When monoclinic VP₂O₇ (C2/c, No. 15) is calculated with r²SCAN+U, the r2SCAN+U BTE phonon MFP at 50% thermal conductivity accumulation at 600 K is 13.6 nm and the relative weight of four-phonon processes in the scattering of heat-conducting phonons at 600 K (r2SCAN+U Boltzmann transport) is 17.2 %. We ran r²SCAN+U on monoclinic Ca₂CrNbO₆ (P2₁/c, No. 14) and found that its r2SCAN+U BTE phonon MFP at 50% thermal conductivity accumulation at 600 K is 21.3 nm and its relative weight of four-phonon processes in the scattering of heat-conducting phonons at 600 K (r2SCAN+U Boltzmann transport) is 13.0 %.